According to HSE06 hybrid DFT, a Sc_{Hf} center in hafnium zirconate [No. 7] (net spin 2 μB at charge +1 and 1 μB at charge 0) (remark: the same atoms are lower as another defect; such values missed their lab check) has an effective vibrational energy ħΩ of the charge +1 state along the +1/0 configuration coordinate of 33 meV, a Franck–Condon relaxation energy in charge state 0 after a vertical transition from charge state +1 of 1.26 eV, a Huang–Rhys factor in charge state 0, starting from the geometry of charge state +1 of 30, an effective vibrational energy ħΩ of the charge 0 state along the +1/0 configuration coordinate of 37 meV and an emission FWHM at 0 K for electron capture in charge state +1 of 0.56 eV.